trigonal BaIrSbO6(11-20) surface in #149, 10.6-Å-thick slab; HISS; surface formation energy: 0.97 J/m²